DFT results

DFT-r2SCAN run on Re2GaC (P-6m2) finished: average DOS within approximately ±0.2 eV of the Fermi level = 0.665 states/eV per atom, average Fermi velocity = 4.373 10⁵ m/s, relative energy vs. the P63/mmc polymorph = -166.1 meV per atom